First-principles data

With HSE06, we obtain for cubic calcium yttrium telluride CaY2Te4 [Fd-3m, #227] a calculated band gap of 2.32 eV.
Calculations on monoclinic sodium lutetium titanium oxide Na7Lu3Ti2O12 [P2, #3] with HSE06 yield a calculated band gap of 4.91 eV.
With HSE06, we obtain for monoclinic potassium cyanamide [P21, #4] a calculated band gap of 4.35 eV.
Calculations on tetragonal Hf-Pd-Al compound Hf4PdAl [I422, #97] with r2SCAN+rVV10 yield a calculated band gap of 0.00 eV.
Calculations on tetragonal lithium strontium iron phosphide LiSrFe4P4 [P4/mmm, #123] with r2SCAN yield a calculated band gap of 0.00 eV.
With r2SCAN+rVV10, we obtain for cubic Ba-Bi compound Ba4Bi3 [I-43d, #220] a calculated band gap of 0.00 eV.
Calculations on orthorhombic I1 Sc1 Te1 [Pmmn, #59] with r2SCAN+D4 yield a calculated band gap of 1.01 eV.
Calculations on rhombohedral rhodium platinum gallium silicide Rh3PtGaSi3 [R3, #146] with PBE yield a calculated band gap of 0.00 eV.
Experimentally, InSe (R3m) has a band gap of 1.32 eV (rhombohedral, indirect). With GW (G0W0 from r2SCAN), we obtain for 3R-indium monoselenide a calculated band gap of 1.45 eV.
With r2SCAN, we obtain for Mg3CAs [Pm-3m] a calculated band gap of 0.00 eV.
With DD-r2SCANH with spin-orbit coupling, we obtain for hexagonal potassium hexafluorogermanate [P63mc, #186] a calculated band gap of 13.05 eV.
With r2SCAN, we obtain for PdPt2CdGa2 [Cmmm] a calculated band gap of 0.00 eV.
Calculations on hexagonal Sr-Pd-Cd compound Sr6PdCd2 [P-62m, #189] with r2SCAN yield a calculated band gap of 0.00 eV.
Calculations on orthorhombic Ag1 Ga1 Se1 Te1 [Pna21, #33] with r2SCAN+rVV10 yield a calculated band gap of 0.92 eV.
With r2SCAN+rVV10, we obtain for double perovskite Cs2InSbCl6 a calculated band gap of 0.45 eV.
Calculations on rhombohedral thallium barium oxide Tl2Ba2O3 [R-3m, #166] with r2SCAN yield a calculated band gap of 0.00 eV.